Computed values

When CCN adsorbed on Ru(10-15) is calculated with rev-vdW-DF2, the shortest bond from adsorbate C to surface Ru is 1.96 Å, the shortest bond from adsorbate N to surface Ru is 2.16 Å, the C-C bond length within the adsorbate is 1.34 Å and the C-N bond length within the adsorbate is 1.25 Å.